We ran SCAN on a sheet of Al3GaTe4 (remark: doubtful: it includes the strain energy of another functional's geometry) and found that its energy of mixing from AlTe and GaTe as such sheets is -9.173 meV/atom. When a sheet of AlGa3Te4 is calculated with SCAN (remark: doubtful: it includes the strain energy of another functional's geometry), the energy of mixing from AlTe and GaTe as such sheets is -9.126 meV/atom.